First-principles data

formula & case & functional & result \\
\hline
aqueous [Co(C2O4)2(H2O)2]⁻ & octahedral, singlet, ligand bound by 4 carboxyl O; ligand, in any protonation state: oxalate & ωB97M-V/SMD//B3LYP-D4 with no outer waters & HOMO energy -10.094 eV; E_LUMO (possibly a diffuse state) -0.147 eV; ΔE_solv (continuum model) -363.3 kJ/mol; dipole moment μ about the centre of mass 18.45 D \\
[Ru(C₁₀H₁₂N₂O₈)(OH)]²⁻ dissolved in water & octahedral, doublet, ligand bound by 2 amine N and 3 carboxyl O; ligand, in any protonation state: ethylenediaminetetraacetate & ωB97M-V/SMD//B3LYP-D4 with no outer waters & HOMO energy -8.385 eV; E_LUMO (possibly a diffuse state) -0.146 eV; ΔE_solv (continuum model) -754.5 kJ/mol; dipole moment μ about the centre of mass 14.36 D \\
dication [In(C₃H₄N₂)₂(OH)(H₂O)₃]²⁺ in water & octahedral, singlet, ligand bound by 2 ring N, protonated at ring N ×2; ligand, in any protonation state: pyrazole & ωB97M-V/SMD//B3LYP-D4 with no outer waters & HOMO energy -10.037 eV; E_LUMO (possibly a diffuse state) 0.158 eV; ΔE_solv (continuum model) -798.9 kJ/mol; dipole moment μ about the centre of mass 7.20 D \\
aqueous [Ce(HSO4)(H2O)8]³⁺ & tricapped trigonal prismatic, singlet, ligand bound by 1 sulfuryl O, protonated at sulfuryl O; ligand, in any protonation state: sulfate & ωB97M-V/SMD//B3LYP-D4 with no outer waters & HOMO energy -11.307 eV; E_LUMO (possibly a diffuse state) -3.624 eV; ΔE_solv (continuum model) -2066.7 kJ/mol; dipole moment μ about the centre of mass 35.95 D \\
aqueous [Pt(CH2N5)2(H2O)2] & square planar, singlet, ligand bound by 2 ring N; ligand, in any protonation state: 5-aminotetrazolate & ωB97M-V/SMD//B3LYP-D4 with no outer waters & HOMO energy -8.812 eV; E_LUMO (possibly a diffuse state) 0.681 eV; ΔE_solv (continuum model) -145.9 kJ/mol; magnitude of the dipole moment 15.60 D \\
[Sn(C₆H₅O₇)(OH)₃]²⁻ dissolved in water & octahedral, singlet, ligand bound by 1 alcohol O and 2 carboxyl O, protonated at carboxyl O; ligand, in any protonation state: citrate & ωB97M-V/SMD//B3LYP-D4 with no outer waters & HOMO energy -9.641 eV; E_LUMO (possibly a diffuse state) 0.575 eV; ΔE_solv (continuum model) -750.6 kJ/mol; dipole moment μ about the centre of mass 7.79 D \\
aqueous [Au(C5H7O2)(OH)(H2O)2]⁺ & square planar, singlet, ligand bound by 1 C; ligand, in any protonation state: acetylacetonate & ωB97M-V/SMD//B3LYP-D4 with no outer waters & HOMO energy -10.208 eV; E_LUMO (possibly a diffuse state) -1.244 eV; ΔE_solv (continuum model) -331.4 kJ/mol; dipole moment μ about the centre of mass 7.95 D \\